Substitutional Na on the K site in a sheet of Br₄KOOs (1 of 4 replaced) was studied in HSE06 (remark: doubtful: the cells may be in different spin or electronic states, so their differences needn't come from the stated change), where its net spin moment of the cell equals 0.008 μB.